Calculated properties

According to r2SCAN meta-GGA, Si on Y's site next to interstitial O in cubic Y2O3 (Ia-3) (charge +1, C1 symmetry, local vibrational mode: the 3rd highest of 5) has a mode kinetic energy fraction on O at 1.65 Å from the defect Si atom (higher value of 2 such neighbors) of 0.37, a proportion of the vibrational mode's kinetic energy localised on the silicon of the defect of 0.36, a fractional contribution to the mode's kinetic energy from the smaller contributor of 2 oxygen atoms 1.65 Å from the defect's silicon of 0.12, a squared amplitude of the normalized mass-weighted eigenvector on one O atom at a distance of 1.47 Å from the defect O of 0.07, a proportion of the vibrational mode's kinetic energy localised on the oxygen of the defect of 0.06 and a vibration angle of the defect's Si atom from a ⟨110⟩ direction of 9 deg.

According to LAK on r2SCAN geometries, InGaZnO4 (R3m) with Pb on 6.25% of the Ga sites (7.7×10²⁰ cm⁻³) (crystal with Ga and Zn in separate layers, periodic array of neutral dopants, at the undoped r2SCAN lattice, no spin-orbit coupling) (remark: not checked against measurements; the conduction band edge is ill-defined) has a doping-induced shift of the lowest majority-spin CBM sublevel of -0.841 eV, a spectral weight of the lowest sublevel of the split conduction band edge (majority spin) of 47 %, a 2nd-lowest majority-spin CBM sublevel shift (doped minus undoped) of 0.519 eV and a spectral weight of the second-lowest CBM-derived level (majority spin) of 52 %.

According to harmonic transition-state theory on rev-vdW-DF2, Mo(acac)3* -> Mo(acac)2* + acac* on Mo(110), C2H5 precoverage 3.4 per nm² (1.75 nm² cell, acac: acetylacetonate) (remark: this method missed its lab check on clean surfaces' barriers; may be too fast, as any rise to the separated fragments isn't counted) has a base-10 logarithm of the forward reaction rate constant in s⁻¹ at 200 °C of 11.4, a base-10 logarithm of the forward reaction rate constant in s⁻¹ at 300 °C of 12.0, a base-10 logarithm of the forward reaction rate constant in s⁻¹ at 400 °C of 12.5 and a decadic logarithm of the reactive sticking coefficient at 300 °C in the absence of blocking by the layer of 0.0.

According to HSE06 hybrid DFT, Si on W's site in free-standing monolayer 2H-WSe2 (remark: a charge is only barely stable; such values missed their lab check) has a (-1/-2) thermodynamic transition level above the valence band edge of 1.97 eV, a (-1/-2) thermodynamic transition level below the conduction band edge of 0.11 eV and a (-1/-2) transition level referenced to vacuum of -3.51 eV.

At the DLPNO-CCSD(T)/CBS//B3LYP-D4 plus ωB97M-V/SMD solvation level, the aqueous reaction HF + Si(OH)3(SiF3) → SiF4 + SiH(OH)3 (undissociated molecules at 1 mol/L in pure water, no explicit solvent) (remark: checked against only a few measurements; the continuum hydrates HF too weakly) shows a ΔG of reaction (25 °C) of -150.7 kJ mol⁻¹.

At the PBEsol at r2SCAN's lattice level, titanium replacing gallium complexed with a hydrogen interstitial in β-Ga2O3 (C2/m, no. 12) (C1-symmetric defect at the 6-fold Ga site, q = +1) shows a H–O bond length at the defect of 1.010 Å and a H···O distance from the defect H atom to the nearest acceptor it points toward of 1.768 Å.

According to HSE06 hybrid DFT, hafnium replacing aluminum complexed with a vacancy on the aluminum sublattice in corundum (Al2O3) (charge +2, spin 2, about C1 symmetry, nucleus: O with 3 Al at 1.90 to 2.05 Å, 2.84 Å from the atom with the most spin) (remark: the ground state is unsure) has a N_p↑ − N_p↓ in the atom's PAW sphere of 0.659 electrons.

According to rev-vdW-DF2, CH3 adsorbed on Al-terminated γ-TiAl(110) precovered with 17.5 Al per nm² (lateral cell area: 1.37 nm²) has a q_Bader(ads) of -0.70 e, a change in surface work function after adsorption of 0.00 eV and a wavenumber of the stiffest harmonic adsorbate mode of 3011 cm-1.

According to r2SCAN+rVV10, a single Cu adatom on 3% biaxially tensile-strained Ag(111) (remark: this method missed its lab check on metal adatoms) has an E_b of the adatom relative to the free atom (negative = bound) of -2.775 eV.

According to RPBE on rescaled r2SCAN geometries, a free-standing 0.68 nm thick (11-20) film of hexagonal Ru (P63/mmc, no. 194) (5 layers of atoms, upper face decorated with ordered chlorine adatoms (5 nm⁻²), J ∥ [0001], T = 300 K) (remark: not checked against measurements; functionals differ widely on its moments) has a ballistic conductance per width G/W at -0.2 eV relative to the Fermi level of 8.30 G₀/nm, a ballistic conductance per width G/W at -0.1 eV relative to the Fermi level of 8.25 G₀/nm, a ballistic conductance per width G/W at +0.1 eV relative to the Fermi level of 8.07 G₀/nm and a ballistic conductance per width G/W at +0.2 eV relative to the Fermi level of 8.71 G₀/nm.

According to r2SCAN+rVV10, a vacuum-separated HfO2 (201) slab containing 8 cation planes and constructed from the antipolar orthorhombic structure (space group Pbca) (orientation given for a 10.0 × 5.2 × 5.0 Å bulk cell, each surface carrying 3 adsorbed H2O per 74 Å²) (remark: not checked against measurements; sensitive to the arrangement of H) has an average bond length of 3-fold coordinated O at the surface with the lower vacuum level of 2.09 Å, an average Bader charge Q_B of oxygen with 3 neighbouring cations at the face where the vacuum level is lower of -1.30 e, a mean bond distance of OH attached to 1 cation on the side with the lower vacuum level of 1.97 Å, a ⟨q_Bader⟩ for OH coordinated by 1 cation on the lower-E_vac surface of -0.65 e, an average cation–OH bond length for OH coordinated to 2 cations on the lower-vacuum-level face of 2.19 Å and an average partial charge (Bader) on OH attached to 2 cations on the face where the vacuum level is lower of -0.69 e.

According to G0W0@ωB97X-D3(BJ)//ωB97X-D3(BJ), gaseous Mo(MeCp)(CO)2(NO) (name: dicarbonyl(methylcyclopentadienyl)(nitrosyl)molybdenum) (remark: not checked against measurements) has an electron binding energy of occupied level 13, numbered downward from the highest with degenerate levels taken together of 16.2 eV, an electron binding energy of occupied level 14, numbered downward from the highest with degenerate levels taken together of 17.3 eV, an electron binding energy of occupied level 15, numbered downward from the highest with degenerate levels taken together of 18.2 eV, an electron binding energy of occupied level 16, numbered downward from the highest with degenerate levels taken together of 18.4 eV, an electron binding energy of occupied level 17, numbered downward from the highest with degenerate levels taken together of 18.6 eV and an electron binding energy of occupied level 18, numbered downward from the highest with degenerate levels taken together of 20.9 eV.

At the r2SCAN meta-GGA level, an O atom (bonded to 2 In and 1 Zn; 3.15 Å from the defect) at interstitial H (charge -1; as a hydroxyl; nearest metals Zn at 2.4 Å, In at 2.4 Å, Zn at 2.4 Å, In at 2.5 Å and Zn at 2.9 Å) in amorphous InGaZnO_x (In/Ga/Zn molar ratio 5/1/6) (remark: not checked against measurements; a learned potential made the glass; the structure isn't a minimum in HSE06; it may ionize in a larger cell; metals trap two of the electrons, and in HSE06 such forms are almost never as stable as charge +1; without the cell's charged background, about 0.2 eV higher per unit of positive charge; with the core hole its sign may differ) shows an O 1s binding energy shift in the initial-state approximation, relative to the O mean in the pristine film of -0.08 eV and a ΔE_B(O 1s, initial state) with respect to the same site in the defect-free cell of -0.04 eV.

According to optB88-vdW//rev-vdW-DF2, an adlayer of dmap on Al-terminated NiAl(100) (1.0 nm² cell, dmap: 1-dimethylamino-2-propoxide) (remark: not checked against measurements) has an average formation energy per adsorbate at a coverage of 1.0 nm⁻², relative to gas-phase CH4, H2O, NH3 and H2 of 1.62 eV, an average formation energy per adsorbate at a coverage of 2.0 nm⁻², relative to gas-phase CH4, H2O, NH3 and H2 of 1.78 eV, an average formation energy per adsorbate at a coverage of 3.0 nm⁻², relative to gas-phase CH4, H2O, NH3 and H2 of 2.14 eV and an average formation energy per adsorbate at a coverage of 4.0 nm⁻², relative to gas-phase CH4, H2O, NH3 and H2 of 2.27 eV.

At the ωB97M-V/SMD//B3LYP-D4 level, the second transition state in the aqueous cleavage of the Si-C bond of Si(OH)F2-CH3 (a cluster model of a low-k organosilicate) by HF with H3O⁺ (3 further explicit waters, etchant at 1 mol/L, its parts already together, associative path; at this point: Si-O forms, Si-C breaks and H transfer) shows a Si-C WBO (bond to leaving group) of 0.46, a charge of the central Si in Knizia's intrinsic atomic orbital scheme of 1.99 e and an IAO partial charge of the leaving carbon atom of -0.88 e.

At the HSE06 hybrid DFT level, Pt on Si's site next to S on Si's site in diamond cubic Si (Fd-3m) (charge -1, spin 1/2, about Cs symmetry, nucleus: Si with 4 Si at 2.36 to 2.37 Å, 3.83 Å from the atom with the most spin, mean of 2 alike) (remark: this charge is never the stable one; the isotropic part lacks core polarization) shows a ²⁹Si principal hyperfine coupling constant (smallest in magnitude) of -37.4 MHz, a middle principal silicon-29 HFC value by magnitude of -39.3 MHz and a ²⁹Si A-tensor eigenvalue of greatest magnitude of -50.1 MHz.

At the HSE06 hybrid DFT level, a Si dangling bond (backed by two Si and one Ge, a model of the Pb1 centre) with added Br near the interface of SiO2/Si0.75Ge0.25(001) interface with the Si0.75Ge0.25 strained to Si (d_int = 1.0 Å (in Si0.75Ge0.25, from interface #1)) (remark: one site in one model; the site was built around H, so may be tight; a lower structure may be missing; its depth differs with its charge; not checked against measurements) shows an energy released on binding a free Br atom, with the defect in charge state 0 both before and after of 2.17 eV, a binding energy (BE) relative to gas-phase atomic Br (E_F − E_VBM = 0 in Si0.75Ge0.25, positive means bound) of 2.17 eV, a Br binding energy relative to the gas-phase atom (positive when bound, E_F midway between the VBM and CBM of Si0.75Ge0.25) of 2.17 eV and an E_b vs. free Br atom (E_F = E_c of Si0.75Ge0.25, > 0 if bound) of 2.04 eV.

At the r2SCAN+rVV10 on rescaled rev-vdW-DF2 geometries level, subsurface interstitial B under the N-terminated ε-TaN(10-11) surface (1.2 B atoms/nm², most stable site 2.15 to 4.3 Å deep) (remark: the same calculation in rev-vdW-DF2 missed its lab check on pure metals) shows an energy of absorption per B atom from BH3 gas with release of 3/2 H2 gas (negative if exothermic) of 3.25 eV and an energy relative to the B adatom of 3.62 eV.

According to r2SCAN meta-GGA, hexagonal BeO (P63mc, no. 186) (wurtzite phase, under pure shear stress on the (10-10) plane in the [-12-10] direction) has a d(Be–O) of the most stretched bond at shear strain γ = 0% of 1.645 Å, a d(Be–O) of the most stretched bond at shear strain γ = 1.4% of 1.649 Å, a d(Be–O) of the most stretched bond at shear strain γ = 3.5% of 1.656 Å, a d(Be–O) of the most stretched bond at shear strain γ = 7% of 1.669 Å, a d(Be–O) of the most stretched bond at shear strain γ = 10.5% of 1.682 Å and a d(Be–O) of the most stretched bond at shear strain γ = 14% of 1.696 Å.

According to HSE06 ΔSCF, an Al atom (bonded to 4 O at 1.72 to 1.90 Å; 3.2 Å from the defect's centre; 5.9 Å into the amorphous Al2O3 from the other interface) at an O vacancy (charge +2; 6.7 Å into the amorphous Al2O3 from the interface) in a stack of Al2O3 on Si(001) (remark: atoms' shifts narrowly missed their lab check; one small model of the interface; includes a wider rearrangement of the stack; atoms move off their sites; the frozen core made Al's shifts 12% off in test molecules) has an Al 2p core-electron binding energy shift (ΔCEBE), zeroed at the interior average of the amorphous Al2O3 film without the defect of 0.87 eV.

According to DFT-LDA, wurtzite CaO with 8 Be for Ca in 16 formula units (one quasi-random cell, stress-free) (remark: not checked against measurements; the rock-salt cell is probably only metastable; the rock-salt cell is partly reconstructed; the wurtzite cell is probably only metastable; the wurtzite cell's phonons weren't tested) has an E − E_RS of -21.9 meV per formula unit.

At the RPBE level, a 5-atom Mg cluster on Rh(111) (lowest form found, unreacted with the surface) (remark: the same calculation in r2SCAN+rVV10 missed its lab check; the program warned about an electronic state) shows a per-atom dissociation energy of the supported cluster into isolated adatoms of 0.00 eV, a ΔE for detaching one adatom to infinite separation on the surface of 0.01 eV, an energy per atom relative to the bulk metal of -0.74 eV, an E_b/n relative to isolated gas-phase atoms (positive = bound) of 2.07 eV and an energy to split into supported clusters of 3 and 2 atoms of -0.04 eV.

According to GGA-PBEsol, the band of the antisymmetric C-H stretch of CH3 bonded to Si (2 modes per cell) at the reacting site after the step SiH3CH3(g) → SiH2CH3* + H* (at the two atoms of one dimer (bare Ge and bare Ge)) on clean Ge(001)-2×1 (2.6 nm² cell) (remark: not checked against measurements; the product may have lower forms; rough, from few k-points) has an integrated IR absorption intensity per cell, summed over both in-plane polarisations of 3.8 km/mol.

At the RPBE on rescaled r2SCAN geometries level, a free-standing 0.4 nm thick (11-20) film of trigonal Al3Ni2 (P-3m1, no. 164) (at 300 K, for charge transport in the [1-100] direction in a slab of 2 atomic planes) (remark: not checked against measurements) shows a ballistic conductance per unit width G/W of 5.81 G₀/nm, a Sharvin conductance per unit area of 1.11 ×10¹⁵ S/m², a specific ballistic conductance (G/A) divided by its bulk value of 1.89 and a σ/σ_bulk (same constant τ) of 1.25.

According to LAK ΔSCF on r2SCAN geometries, a Ga atom (neighbours O at 1.84, 1.88, 1.94 and 1.94 Å; nearest metal Ga at 3.17 Å; 1.95 Å from the defect) at an O vacancy (charge +2; the missing O was bonded to 2 Ga and 2 Zn; nearest metals Ga at 2.0 Å, Zn at 2.4 Å, Ga at 2.8 Å, Zn at 2.9 Å and Zn at 3.3 Å) in amorphous InGaZnO_x (In/Ga/Zn molar ratio 1/4/1) (remark: not checked against measurements; a learned potential made the glass; without the cell's charged background, about 0.2 eV higher per unit of positive charge) has a Ga 2p binding energy relative to the average for gallium in the defect-free film of 0.80 eV.

According to PBEsol on r2SCAN+rVV10 geometries, a ferroelectric Pca2_1 Hf0.5Zr0.5O2(111) film sandwiched between Ru(0001) electrodes under short-circuit conditions (6 cation planes thick, ordered alloy, hcp Ru strained to fit the film, abrupt single-domain model, polarization counted from cubic fluorite, with Mo in place of the metal of the electrode's first plane at its top interface, at the bottom electrode) (remark: the same calculation in r2SCAN+rVV10 missed its lab check; includes any change in the interface's bonding) has a change in electron barrier height on polarisation reversal (pointing away from the electrode minus towards it) of -0.26 eV.

At the r2SCAN meta-GGA level, an extra In atom in amorphous TiB2 (relaxed from the largest voids, mean over sites) (remark: a learned potential made the glass) shows a Bader charge of In at the transition state of the easiest hop of 0.33 e, a volume of the Bader basin of In at the easiest hop's saddle of 17.6 Å³, a magnetic moment on In at the transition state for the lowest-energy-barrier hop of 0 μ_B and a NN distance of In (saddle point, lowest-barrier hop) of 2.22 Å.

At the PBEsol ΔSCF on r2SCAN+rVV10 geometries level, a C atom (in C9H24N3Zr; bonded to 3 H and C; one of 3 alike) of the adsorbed product of the step O-H* + Zr(NEtMe)4 → O-Zr(NEtMe)3* + HNEtMe on am-Ta2O5 with a surface OH concentration of 4.7 per nm² (0.79 nm⁻² coverage) (remark: its lab check passed, but had no case like this; one small patch, and a learned potential made the glass; the surface is metastable, as it has a lower form; the product may have lower forms) shows a C 1s binding energy (referenced to the vacuum level of the adsorbate-free surface, calibrated to one measured line) of 289.36 eV.

At the r2SCAN meta-GGA level, a Zn atom (bonded to 4 O; 4.00 Å from the defect) at an O vacancy holding one H (charge +1; as H on metal; the missing O was bonded to 3 In and 1 Zn; nearest metals Zn at 1.9 Å, In at 2.1 Å, In at 2.2 Å, In at 2.8 Å and Zn at 3.0 Å) in amorphous InGaZnO_x (In/Ga/Zn molar ratio 5/1/3) (remark: not checked against measurements; a learned potential made the glass; without the cell's charged background, about 0.2 eV higher per unit of positive charge; with the core hole its sign may differ) shows a Zn 1s binding energy shift in the initial-state approximation, relative to the Zn mean in the pristine film of 0.23 eV and a ΔE_B(Zn 1s, initial state) with respect to the same site in the defect-free cell of 0.10 eV.

At the r2SCAN meta-GGA level, interstitial Ni in amorphous La2Si2O7 (charge -1 e, most stable site in each amorphous cell, cell-averaged) (remark: a learned potential made the glass) shows a QTAIM charge of Ni of 0.21 e and a total magnetic moment of 1 μ_B.

According to optB88-vdW on rev-vdW-DF2 geometries, an ordered monolayer of the carboxylic acid C13H23F3O2 (R-COOH → RCOO* + ½ H2, R = 12,12,12-trifluorododecyl) on bare Ni(111) surface (molecular coverage 3.21 nm⁻², 1 per periodic cell) (remark: not checked against measurements; uncertain by about 0.2 μB) has an adsorption-induced change in the spin magnetic moment of the ferromagnetic slab of 0.1 μB per molecule.

According to r2SCAN+rVV10, CO on 4H-SiC(000-1) terminated by one H atom per surface C atom (molecular adsorbate, areal density 1.02 nm⁻²) (remark: not checked against measurements) has an adsorption energy, negative when adsorption is favourable of -0.10 eV.